Compound	System	Theory	Remark	ECN_av(Be)	Average length of the bonds formed by beryllium [Å]	Mean Be Bader charge [e]	Minimum Be–oxygen vacancy separation [Å]	Average change in the vectors between bonded atoms far from any dopant [Å]
freestanding ZrO2 membrane with (100) faces and 6 cation layers, derived from the polar oIII polymorph (Pca2_1)	polar axis ∥ c, uncapped, 1×2 cell, Zr-site Be doping in the surface cation plane, 1 Be and 1 O vacancy per 51 Å²	r²SCAN+rVV10	not checked against measurements	3.3	1.638	1.74	3.21	0.01